First-principles data

We ran r2SCAN+rVV10 on Na3TlCl6 [C2] and found that its formation energy is -1.7 eV/atom. We ran r2SCAN meta-GGA on Fe6NiPt5 [Immm] and found that its volume is 14 Å³/atom. We ran r2SCAN+rVV10 on C8H12CuN4O6V2 [P21/c] and found that its electron effective mass is 15.00 m_e. We ran r2SCAN+rVV10 on Ca2Mg2Bi3 [C2/m] and found that its mean Bader charge (Ca) is 1.41 e, its mean Bader charge (Mg) is 1.51 e and its mean Bader charge (Bi) is -1.94 e. We ran r2SCAN+U on NiGa2SnO6 [R3] and found that its electron density of states mass is 0.26 m_e, its effective density of conduction states at 300 K is 3.3e+18 per cm³, its distance to the next conduction band of its spin is 2.03 eV, its hole mass is 7.9 m_e, its hole density of states mass is 13 m_e and its effective density of valence states at 300 K is 1.2e+21 per cm³. We ran r2SCAN meta-GGA on Cu2NiPS4 [I-4] and found that its largest spin moment within a sphere is 0.76 μB. When Pt5Cu6Au [Cmmm] is calculated with r2SCAN meta-GGA, the mean interband ε2 from 800 to 2500 nm is 34. When InOBr [Pmmn] is calculated with r2SCAN+rVV10, the field gradient Vzz (In) is -6.27 ×10²¹ V/m², the field gradient's asymmetry (In) is 0.72, the quadrupole coupling size (In) is 117 MHz, the highest NQR line (In) is 18.7 MHz, the field gradient Vzz (O) is 3.07 ×10²¹ V/m² and the field gradient's asymmetry (O) is 0.41. We ran r2SCAN+rVV10 on C16H12N2S2 [P21/m] and found that its elastic constant (C44) is 6.9 GPa, its elastic constant (C55) is 18.2 GPa, its elastic constant (C66) is 6.7 GPa, its elastic constant (C15) is -11.5 GPa, its elastic constant (C25) is -0.9 GPa and its elastic constant (C35) is -7.1 GPa. We ran r2SCAN+rVV10 on C12H36Cl3CrO6S6 [R-3] and found that its other spins edge below the valence band top is 0.17 eV and its other spins edge above the conduction band bottom is 0.26 eV. We ran r2SCAN meta-GGA on SrZrGeO5 [C2/c] and found that its mean Bader charge (Sr) is 1.66 e, its mean Bader charge (Zr) is 2.71 e, its mean Bader charge (Ge) is 2.45 e and its mean Bader charge (O) is -1.36 e. We ran r2SCAN meta-GGA on Fe5Zn3 [Cmmm] and found that its plasma frequency is 5.15 eV, its rms Fermi velocity is 4.95 ×10⁵ m/s, its resistivity times mean free path is 11.5 ×10⁻¹⁶ Ω m², its lowest plasma frequency is 4.58 eV, its highest plasma frequency is 5.51 eV and its resistivity times mean free path along best axis is 9.72 ×10⁻¹⁶ Ω m². When Ag2Be2F7 [C2/m] is calculated with r2SCAN meta-GGA, the magnetic moment is 0.0 μB/atom. We ran r2SCAN+rVV10 on Ge3S2Cl2 [C2/m] and found that its electron mass within layers is 0.35 m_e, its electron density of states mass is 0.33 m_e, its effective density of conduction states at 300 K is 4.7e+18 per cm³, its distance to the next conduction band is 1.09 eV, its hole mass is 0.80 m_e and its hole mass within layers is 0.78 m_e. When Rb2UBr2Cl4 [C2/m] is calculated with r2SCAN+U, the other spins edge below the valence band top is 1.27 eV and the other spins edge above the conduction band bottom is 0.93 eV. We ran r2SCAN meta-GGA on Ca12Be17O29 [F-43m] and found that its formation energy is -3.1 eV/atom. We ran r2SCAN meta-GGA on Sr3La [P63/mmc] and found that its log moment slope with log volume is 0.10 and its hydrostatic bulk modulus is 14.7 GPa. When MnS2 [Fd-3m] is calculated with r2SCAN meta-GGA, the sunlight absorbed by an opaque piece is 56 %, the daylight through a 10 nm film is 31 % and the mean interband ε2 from 800 to 2500 nm is 7.5. We ran r2SCAN meta-GGA on EuCu [Pm-3m] and found that its states at the Fermi level is 1.03 per eV per atom. When La2MgIr4Ge3 [P-4m2] is calculated with r2SCAN meta-GGA, the nearest neighbours (Ir–Ge) is 2.48 Å, the nearest neighbours (Mg–Ir) is 2.60 Å and the nearest neighbours (La–Ir) is 3.20 Å. We ran r2SCAN meta-GGA on K2NaPaO4 [P2/m] and found that its volume is 16 Å³/atom. When Ag3V4S8 [Cm] is calculated with r2SCAN meta-GGA, the mean Bader basin volume (Ag) is 20.7 Å³, the mean Bader basin volume (V) is 9.3 Å³ and the mean Bader basin volume (S) is 22.6 Å³. We ran r2SCAN meta-GGA on Sc2MgHfN [P4/mmm] and found that its colour CIELAB (L*) is 75, its colour CIELAB (a*) is -3, its colour CIELAB (b*) is 0.00 and its colour CIELAB (C*) is 3. When RbInVBr6 [P-31c] is calculated with r2SCAN+U+rVV10, the band centre from the valence band top (filled shells, V 3d) is -0.76 eV, the electrons per atom (filled shells, Br 4p) is 5.5 and the band centre from the valence band top (filled shells, Br 4p) is -2.74 eV. When laitakarite (Bi4Se3) is calculated with r2SCAN+rVV10, the electrons per atom (filled shells, Bi 6s) is 1.9, the band centre from the Fermi level (filled shells, Bi 6s) is -10.83 eV, the electrons per atom (filled shells, Bi 6p) is 2.7, the electrons per atom (filled shells, Se 4p) is 4.5 and the band centre from the Fermi level (filled shells, Se 4p) is -3.34 eV. When Ca2CuIrO6 [P21/c] is calculated with r2SCAN meta-GGA, the nearest neighbours (Cu–O) is 1.94 Å, the nearest neighbours (Ir–O) is 1.94 Å and the nearest neighbours (Ca–O) is 2.31 Å. When AuGaBi3 [Ima2] is calculated with r2SCAN+rVV10, the electrons per atom (filled shells, Au 5d) is 9.6, the band centre from the Fermi level (filled shells, Au 5d) is -5.17 eV, the electrons per atom (filled shells, Ga 4s) is 1.4, the band centre from the Fermi level (filled shells, Ga 4s) is -6.14 eV, the electrons per atom (filled shells, Ga 4p) is 2.0 and the electrons per atom (filled shells, Bi 6s) is 1.9. When SrSb2S4 [P21/c] is calculated with r2SCAN+rVV10, the electron effective mass is 2.20 m_e. We ran r2SCAN+U on Ce3PuO8 [R-3m] and found that its energy above hull is 0.0 meV/atom and its density is 8.21 g/cm³. When Ni2PtSi4 [R-3m] is calculated with r2SCAN meta-GGA, the reflectance (450 nm) is 43 %, the reflectance (550 nm) is 44 %, the reflectance (633 nm) is 50 % and the reflectance (650 nm) is 51 %. When kingstonite (Rh3S4) [C2/m] is calculated with r2SCAN meta-GGA, the bulk modulus is 159 GPa. When Cs2AgAuCl6 [Fm-3m] is calculated with r2SCAN+rVV10, the field gradient Vzz (Cs) is 0.00 ×10²¹ V/m², the field gradient Vzz (Ag) is 0.00 ×10²¹ V/m², the field gradient Vzz (Au) is 0.00 ×10²¹ V/m², the field gradient Vzz (Cl) is 23.0 ×10²¹ V/m², the field gradient's asymmetry (Cl) is 0.00 and the quadrupole coupling size (Cl) is 45.5 MHz.